Computed values

The reaction O-H* + ZrCp(NMe2)3 → O-Zr(C5H5)(NMe2)2* + HNMe2 (first ligand exchange) on hydroxylated HfO2(-111) (monoclinic) with 2.3 terminal OH, 2.3 bridging OH and 2.3 H2O per square nanometre (1.31 nm² supercell) was studied in r2SCAN+rVV10, where its H-N distance at the transition state (a bond that the reaction forms) equals 2.28 Å, its Zr-O distance at the transition state (a bond that the reaction forms) equals 3.45 Å, its O-H distance at the transition state (a bond that the reaction breaks) equals 0.98 Å, its Zr-N distance at the transition state (a bond that the reaction breaks) equals 2.11 Å and its lower bound on the transition state's imaginary frequency equals 138 cm-1. The reaction O-Fe(iPr-amd)* + H2O → O-Fe(OH)* + HiPr-amd (co-reactant's ligand exchange; following O-H* + Fe(iPr-amd)2 → O-Fe(iPr-amd)* + HiPr-amd; the grafted Fe is bonded to one O and one OH of the surface; iPr-amd = N,N'-diisopropylacetamidinato) on OH-terminated α-cristobalite SiO2(101), 4.9 single SiOH/nm² (1.63 nm² supercell) was studied in r2SCAN+rVV10, where its H-N distance at the transition state (a bond that the reaction forms) equals 1.50 Å, its Fe-O distance at the transition state (a bond that the reaction forms) equals 2.17 Å, its O-H distance at the transition state (a bond that the reaction breaks) equals 1.07 Å, its Fe-N distance at the transition state (a bond that the reaction breaks, shorter of two) equals 2.00 Å, its Fe-N distance at the transition state (a bond that the reaction breaks, longer of two) equals 2.51 Å and its lower bound on the transition state's imaginary frequency equals 46 cm-1. The reaction N-H* + Zr(NMe2)4 → N-Zr(NMe2)3* + HNMe2 (first ligand exchange) on TiN(111) terminated by a full NH layer at the next N lattice sites (0.93 nm² supercell) was studied in r2SCAN+rVV10 (remark: crowded by its periodic images), where its H-N distance at the transition state (a bond that the reaction forms) equals 1.53 Å, its Zr-N distance at the transition state (a bond that the reaction forms) equals 3.28 Å, its N-H distance at the transition state (a bond that the reaction breaks) equals 1.13 Å, its Zr-N distance at the transition state (a bond that the reaction breaks) equals 2.31 Å and its lower bound on the transition state's imaginary frequency equals 116 cm-1. Within r2SCAN+rVV10, the reaction O-H* + SiMe(NMe2)3 → O-SiMe(NMe2)2* + HNMe2 (first ligand exchange) on hydroxylated α-Al2O3 (0001) with a bridging OH density of 15.3 nm⁻² (cell area 1.37 nm²) is found to have a H-N distance at the transition state (a bond that the reaction forms) of 1.03 Å, a Si-O distance at the transition state (a bond that the reaction forms) of 1.93 Å, a O-H distance at the transition state (a bond that the reaction breaks) of 2.07 Å and a Si-N distance at the transition state (a bond that the reaction breaks) of 1.92 Å.